Computed values

With HSE06 hybrid DFT, we obtain for In3Al3Sb2As4 (P3m1) (-1% biaxial strain in the (11-20) plane) a lowest optical phonon at the zone centre (negative if imaginary) of 30.98 cm⁻¹.
With DFT (PBEsol), we obtain for rhombohedral PdRuF₆ (No. 148) (-1% biaxial strain parallel to (0001)) a lowest optical phonon at the zone centre (negative if imaginary) of 133.0 cm⁻¹.
Calculations on rhombohedral Ge₅STe₄ (No. 166) with MACE-MPA-0 (machine-learned potential) yield a lowest optical phonon at the zone centre (negative if imaginary) of -91.37 cm⁻¹.
Calculations on HfZrHgIn (I4/mmm) (at 15 GPa) with HSE06 hybrid DFT yield a lowest optical phonon at the zone centre (negative if imaginary) of 93.96 cm⁻¹.
Calculations on Ba2AlBiO6 (Fm-3m) with SevenNet-0 (machine-learned potential) yield a lowest optical phonon at the zone centre (negative if imaginary) of 117.4 cm⁻¹.
Calculations on rhombohedral La₂AsTe (No. 166) ((11-20) in-plane biaxial strain of +1%, no out-of-plane cell relaxation) with DFT (PBEsol) yield a lowest optical phonon at the zone centre (negative if imaginary) of 96.67 cm⁻¹.
Calculations on rhombohedral silver nitrate (No. 167) with DFT (PBEsol) yield a lowest optical phonon at the zone centre (negative if imaginary) of 20.40 cm⁻¹.
Calculations on monoclinic GaBiSe (No. 11) with r2SCAN+D3(BJ) yield a lowest optical phonon at the zone centre (negative if imaginary) of 42.12 cm⁻¹.
With HSE06 hybrid DFT, we obtain for tetragonal AgCuZnSiSe₄ (No. 82) (-1% biaxial strain parallel to (100)) a lowest optical phonon at the zone centre (negative if imaginary) of 50.38 cm⁻¹.
Calculations on rhombohedral tetraarsenic triselenide (No. 166) (at 1.5 gigapascals) with MACE-MPA-0+D3(BJ) (machine-learned potential) yield a lowest optical phonon at the zone centre (negative if imaginary) of 54.70 cm⁻¹.
Calculations on tetragonal Sr₂Cr₃As₂O₂ (No. 119) (at 8 gigapascals) with DFT (PBEsol) yield a lowest optical phonon at the zone centre (negative if imaginary) of 59.34 cm⁻¹.
Calculations on monoclinic NaHClBr (No. 8) (+1.5% biaxial strain parallel to (100)) with r2SCAN+D3(BJ) yield a lowest optical phonon at the zone centre (negative if imaginary) of 77.22 cm⁻¹, a mean electronic relative permittivity of 2.682 and a long-wavelength refractive index (mean over directions) of 1.638.